{"formula": "α-cristobalite SiO2(101) surface with 4.9 NH2 groups per nm²", "case": "etch step (*O)3Si(NH2) + HF(g) + H2O(g) → (*O)3SiF + H2O(g) + NH3(g) (HF replacing NH2, with H2O as the proton's relay), 1.63 nm² surface cell", "xc": "transition-state theory on HSE06-D3(BJ)//r²SCAN+rVV10", "remark": "r2SCAN+rVV10 missed its lab check on barriers; the surface is metastable, as it has a lower form", "log₁₀ of the surface reaction rate constant k (s⁻¹) from the adsorbed state at 25 °C": -2.4, "log₁₀ of the surface reaction rate constant k (s⁻¹) from the adsorbed state at 250 °C": 3.7, "log₁₀ of the surface reaction rate constant k (s⁻¹) from the adsorbed state at 600 °C": 6.9}
{"formula": "(0001) surface of β-Si3N4 covered with NH2 (6.0 nm⁻²) and NH (6.0 nm⁻²)", "case": "reaction N-Ti(NH2)(NMe2)2* + NH3 → N-Ti(NH2)2(NMe2)* + HNMe2 (co-reactant's ligand exchange; following N-H* + Ti(NMe2)4 → N-Ti(NMe2)3* + HNMe2 and then N-Ti(NMe2)3* + NH3 → N-Ti(NH2)(NMe2)2* + HNMe2; the grafted Ti is bonded to one NH of the surface), 1.50 nm² supercell", "xc": "transition-state theory on HSE06-D3(BJ)//r²SCAN+rVV10 with a CCSD(T) cluster correction", "remark": "r2SCAN+rVV10 missed its lab check on barriers", "log10 k for the surface reaction of the adsorbed reactant (k in s⁻¹, 300 °C)": 3.7, "log10 k for the surface reaction of the adsorbed reactant (k in s⁻¹, 400 °C)": 5.0}
{"formula": "Si(100)-(2×1), with one H on each dimer atom", "case": "reaction Si-H* + PO(OMe)3 → Si-PO(OMe)2* + MeOH (ligand exchange on a hydrogen-ended surface), 1.18 nm² cell", "xc": "transition-state theory on r²SCAN+rVV10", "remark": "not checked against measurements", "log10 k for the surface reaction of the adsorbed reactant (k in s⁻¹, 100 °C)": -24.7, "log10 k for the surface reaction of the adsorbed reactant (k in s⁻¹, 200 °C)": -16.8, "log10 k for the surface reaction of the adsorbed reactant (k in s⁻¹, 300 °C)": -11.6, "log10 k for the surface reaction of the adsorbed reactant (k in s⁻¹, 400 °C)": -8.0}
{"formula": "LaF3 surface with (0001) orientation", "case": "ligand transfer F* + HBr → Br* + HF, which hands Br to a top La atom (originally bonded to 9 F), 1.33 nm² surface cell", "xc": "transition-state theory on r²SCAN+rVV10", "remark": "this method missed its lab check on barriers; a lower path may exist; the products lie above the transition state", "log10 k (k in s⁻¹) at 150 °C, starting from the adsorbed state": 11.0, "log10 k (k in s⁻¹) at 250 °C, starting from the adsorbed state": 11.2, "log10 k (k in s⁻¹) at 350 °C, starting from the adsorbed state": 11.4}
{"formula": "Ge(100)-(2×1):SH,H with one SH and one H per dimer and the SH groups aligned along one side of the row", "case": "reaction S-H* + TiCl4 → S-TiCl3* + HCl (first ligand exchange), 1.28 nm² surface cell", "xc": "transition-state theory on rev-vdW-DF2//r²SCAN+rVV10", "remark": "r2SCAN+rVV10 missed its lab check on barriers", "log10 k (s⁻¹) for barrier crossing from the adsorbed state, 300 °C": 7.3, "log10 k (s⁻¹) for barrier crossing from the adsorbed state, 400 °C": 8.1}
{"formula": "Si0.5Ge0.5(100), with OH on each dimer's Si and H on its Ge, on alternate sides of the row", "case": "etch step (*Ge)2(*GeH)Si(OH) + HF(g) + H2O(g) → (*Ge)(*GeH)SiF(OH) + *GeH + H2O(g) (HF breaking the Si-Ge back bond, with H2O as the proton's relay), at the Si that starts bonded to O at 1.66, Ge at 2.39, Ge at 2.39 and Ge at 2.46 Å, whose 2.39 Å bond breaks, 1.22 nm² cell", "xc": "transition-state theory on RPBE//r²SCAN+rVV10", "remark": "r2SCAN+rVV10 missed its lab check on barriers; a lower path may exist; one random arrangement of the alloy", "log₁₀ of the surface reaction rate constant k (s⁻¹) from the adsorbed state at 25 °C": -16.1, "log₁₀ of the surface reaction rate constant k (s⁻¹) from the adsorbed state at 250 °C": -4.0, "log₁₀ of the surface reaction rate constant k (s⁻¹) from the adsorbed state at 600 °C": 2.6}
{"formula": "clean α-Al2O3(0001) surface", "case": "reaction WF5* → WF4* + F* (further dissociation; following WF6 → WF5* + F*; the grafted W is bonded to three O of the surface), 1.37 nm² surface cell", "xc": "transition-state theory on HSE06-D3(BJ)//r²SCAN+rVV10", "remark": "not checked against measurements; a lower path may exist; the starting surface has a lower form", "decadic logarithm of the kinetic constant for passing over the barrier, k in s⁻¹, at 100 °C": 11.8, "decadic logarithm of the kinetic constant for passing over the barrier, k in s⁻¹, at 200 °C": 12.0}
{"formula": "amorphous HfF4", "case": "ligand transfer F* + Zn(C2H5)2 → C2H5* + ZnF(C2H5), which hands C2H5 to a top Hf atom (originally bonded to 6 F), 1.39 nm² cell", "xc": "transition-state theory on rev-vdW-DF2//r²SCAN+rVV10", "remark": "r2SCAN+rVV10 missed its lab check on barriers; one site of one small amorphous model; the products lie above the transition state", "log10 k (k in s⁻¹) at 150 °C, starting from the adsorbed state": 9.2, "log10 k (k in s⁻¹) at 250 °C, starting from the adsorbed state": 9.8, "log10 k (k in s⁻¹) at 350 °C, starting from the adsorbed state": 10.2}
{"formula": "monoclinic HfO2(001) hydroxylated to 7.6 bridging OH/nm²", "case": "reaction O-H* + O-Ta(NMe2)4* → (O)2Ta(NMe2)3* + HNMe2 (later ligand exchange; following O-H* + Ta(NMe2)5 → O-Ta(NMe2)4* + HNMe2; the grafted Ta is bonded to two O and one OH of the surface), 1.06 nm² supercell", "xc": "transition-state theory on RPBE//r²SCAN+rVV10", "remark": "r2SCAN+rVV10 missed its lab check on barriers; a higher saddle may lie on the way", "barrier-crossing rate constant at 100 °C expressed as log10(k/s⁻¹)": 10.4, "barrier-crossing rate constant at 200 °C expressed as log10(k/s⁻¹)": 11.0, "barrier-crossing rate constant at 300 °C expressed as log10(k/s⁻¹)": 11.4, "barrier-crossing rate constant at 400 °C expressed as log10(k/s⁻¹)": 11.7}
{"formula": "otherwise Cl-covered Ge(001)-2×1", "case": "reaction CH3* + H* → CH4(g) (recombinative desorption) at the two atoms of one dimer (Ge-CH3 and Sn-H), 2.56 nm² cell", "xc": "transition-state theory on HSE06-D3(BJ)//r²SCAN+rVV10 with a ωB97M-V cluster correction", "remark": "r2SCAN+rVV10 missed its lab check on barriers; the surface rearranged as it relaxed", "decadic logarithm of the kinetic constant for passing over the barrier, k in s⁻¹, at 300 °C": -5.6, "decadic logarithm of the kinetic constant for passing over the barrier, k in s⁻¹, at 400 °C": -2.7, "decadic logarithm of the kinetic constant for passing over the barrier, k in s⁻¹, at 500 °C": -0.7}
{"formula": "otherwise adsorbate-free β2(2×4) GaAs(001)", "case": "reaction C(CH3)3* → H* + CH2C(CH3)2(g) (β-hydride elimination; the group's β H atom goes to the Ga atom that bore the alkyl) at a threefold atom at the trench's edge and the dimer atom that it bears (Ga-C(CH3)3 and bare As), 2.55 nm² surface cell", "xc": "transition-state theory on RPBE//r²SCAN+rVV10", "remark": "not checked against measurements", "decadic logarithm of the kinetic constant for passing over the barrier, k in s⁻¹, at 400 °C": 8.4, "decadic logarithm of the kinetic constant for passing over the barrier, k in s⁻¹, at 550 °C": 9.5, "decadic logarithm of the kinetic constant for passing over the barrier, k in s⁻¹, at 700 °C": 10.3}
{"formula": "OH-terminated amorphous Ta2O5 (4.7 OH/nm²)", "case": "reaction O-H* + O-AlMe(OiPr)* → (O)2Al(OiPr)* + CH4 (later ligand exchange; following O-H* + AlMe2(OiPr) → O-AlMe(OiPr)* + CH4; the grafted Al is bonded to one O and one OH of the surface), 1.27 nm² surface cell", "xc": "transition-state theory on HSE06-D3(BJ)//r²SCAN+rVV10", "remark": "r2SCAN+rVV10 missed its lab check on barriers; may be largely strain; one patch of a glass that a learned potential made", "decadic logarithm of the kinetic constant for passing over the barrier, k in s⁻¹, at 100 °C": 0.7, "decadic logarithm of the kinetic constant for passing over the barrier, k in s⁻¹, at 200 °C": 3.2, "decadic logarithm of the kinetic constant for passing over the barrier, k in s⁻¹, at 300 °C": 4.8, "decadic logarithm of the kinetic constant for passing over the barrier, k in s⁻¹, at 400 °C": 5.9}